Computed values

crystal	symmetry	system	theory	remark	result
orthorhombic Pb4GeSn3	Amm2	(010)-plane biaxial strain: -2.4%, cell clamped out of plane	r²SCAN	-	near-Fermi-level density of states (DOS, window half-width ≈ 0.2 eV) 0.134 states/eV per atom; strain energy Es 12.19 meV per atom; average in-plane stress (tensile positive) -2.339 GPa
monoclinic SnCSi6	Cm	-	r²SCAN	-	mean interatomic distance between tin and its 4 nearest neighbouring atoms 2.505 Å; mean interatomic distance between carbon and its 4 nearest neighbouring atoms 2.043 Å
trigonal RbCu3Se2	P-3m1	-	PET-OMAD-S (machine-learned potential)	-	second-order elastic constant C44 16.02 GPa; ν_VRH 0.262; polycrystalline P-wave velocity 2.655 km/s; transverse sound velocity vt of the polycrystalline aggregate 1.508 km/s; θD from elastic constants 167.5 K
tetragonal Ca2GaSn	P4/mmm	-	HSE06	-	near-Fermi-level density of states (DOS, window half-width ≈ 0.2 eV) 0.307 states/eV per atom; mean Fermi speed 10.07 10⁵ m/s
tetragonal BaAg2Si2	I4/mmm	(110) in-plane biaxial strain of -2%	r²SCAN+SOC	-	near-Fermi-level density of states (DOS, window half-width ≈ 0.2 eV) 0.357 states/eV per atom; strain energy Es 7.225 meV per atom; average in-plane stress (tensile positive) -2.697 GPa
monoclinic Sr6STeSe4	C2/m	lattice parameters set to Ba6STeSe4 values	r²SCAN	without LO-TO splitting	top zone-centre optical mode 157 1/cm
orthorhombic Ag2GeTe2S	Cmc2_1	-	PBE0	-	V/N 28.1 Å³/atom
cubic Ba2CrSbO6	Fm-3m	(111) in-plane biaxial strain of +1.5%	HSE06	-	theoretical bandgap 2.63 eV
rhombohedral LiSnAs	R-3m	-	r²SCAN	-	a-axis lattice constant 4.213 Å; cell parameter along the c axis 26.06 Å; ρ_calc 4.988 g/cc; average nearest-neighbor distance 2.680 Å
triclinic AgSiF6	P-1	-	HSE06	-	lowest Γ-point phonon frequency excluding acoustic modes (imaginary reported as negative) 62.14 1/cm
cubic SrCaZnGa	F-43m	-	HSE06	without LO-TO splitting	top zone-centre optical mode 160 1/cm
tetragonal LiBeP	P4/nmm	-	LDA	-	reciprocal of the direction-averaged inverse hole effective mass 0.354 mₑ